compound  symmetry  case  experimental value  functional  remark  result
tetragonal LaAgCoGe2  I-4m2  -  -  RPBE  -  density of states within about 0.2 eV of the Fermi level 0.682 states/eV per atom; spin polarisation near the Fermi level -44.91 %; largest spin moment on one atom 1.247 μB
monoclinic TiMo7  P2/m  shear strain of +3.6% between the [100] and [010] directions  -  AM05  -  density of states within about 0.2 eV of the Fermi level 0.535 states/eV per atom; energy relative to the unstrained cell 8.234 meV/atom; shear stress 4.649 GPa
Ti3Co3PbSi2  P-62m  -  -  SCAN  -  density of states within about 0.2 eV of the Fermi level 0.720 states/eV per atom
rhombohedral NaTiNCl  R3m  -  -  revPBE  doubtful  density of states within about 0.2 eV of the Fermi level 0.270 states/eV per atom; spin polarisation near the Fermi level 95.90 %
Al2Ni  P-3m1  -  -  GGA-PBE  -  density of states within about 0.2 eV of the Fermi level 0.420 states/eV per atom
RhTe2  Pnnm  +1% uniaxial strain along [010], other dimensions held  -  GGA-PBEsol  doubtful: the average over energy may be far from the value at the Fermi level itself, and can even change the other way  density of states within about 0.2 eV of the Fermi level 0.735 states/eV per atom
trigonal TaWMo3As5  P3m1  -  -  MS2  -  density of states within about 0.2 eV of the Fermi level 0.428 states/eV per atom
rock-salt TaC  -  -  shear modulus 220 GPa (B1, 300 K), Young's modulus 560 GPa, C11 595 GPa (B1, single crystal, ultrasonics), C12 150 GPa (B1, single crystal, neutron data)  GGA-PBE  -  density of states within about 0.2 eV of the Fermi level 0.309 states/eV per atom; mean Fermi velocity 9.855 10⁵ m/s; shear modulus (Hill average) 223.6 GPa; Young's modulus (Hill average) 546.8 GPa; elastic constant C11 733.1 GPa; elastic constant C12 126.1 GPa
monoclinic NaZnO4  P2/m  +1.5% strain along the [010] axis, no transverse cell relaxation  -  GGA-PBEsol  -  density of states within about 0.2 eV of the Fermi level 0.773 states/eV per atom; energy relative to the unstrained cell 0.734 meV/atom; uniaxial stress, positive in tension 1.712 GPa
tetragonal NaPb3  P4/mmm  ε_biax = -1.5% in the (110) plane  -  DFT-LDA  doubtful  density of states within about 0.2 eV of the Fermi level 0.462 states/eV per atom; mean Fermi velocity 6.174 10⁵ m/s; energy relative to the unstrained cell 0.549 meV/atom; mean in-plane stress, positive in tension -0.651 GPa
tetragonal BiCoS3  P4mm  +2% strain along the [001] axis, no transverse cell relaxation  -  DFT-LDA  -  density of states within about 0.2 eV of the Fermi level 0.744 states/eV per atom; energy relative to the unstrained cell 1.808 meV/atom; uniaxial stress, positive in tension 1.907 GPa
orthorhombic MoCo2B4  Immm  ε_biax = +3% in the (010) plane  -  vdW-DF-cx  -  density of states within about 0.2 eV of the Fermi level 0.289 states/eV per atom; energy relative to the unstrained cell 26.82 meV/atom; mean in-plane stress, positive in tension 16.73 GPa